Calculated properties

compound & space group & method & result \\
\hline
ScIrH3 & P-3m1 & DFT-r2SCAN & net magnetic moment 0.00 μB per atom \\
Co3Cu5 & R-3m & DFT-r2SCAN & shear modulus 71 GPa; Young's modulus 189 GPa \\